| crystal | system | functional | remark | Al 2p CLS vs. the mean BE 3–5.5 Å from the metal in defect-free a-Al2O3 [eV] |
|---|---|---|---|---|
| amorphous Al2O3 between Mo(110) electrodes with 6.2 more O per nm² | Al atom (bonded to 4 O at 1.78 to 1.90 Å and 1 Mo at 3.14 Å; 2.2 Å from the defect's centre; 2.4 Å into the amorphous Al2O3 from the electrode's outer plane) at an O vacancy (1.2 Å outside the electrode's outer plane) in a stack | r2SCAN ΔSCF | atoms' shifts narrowly missed their lab check; one small model of the interface; the stack has a lower, rebuilt form; the shift's zero is unsure by a few tenths of an eV; the frozen core made Al's shifts 12% off in test molecules | -1.14 |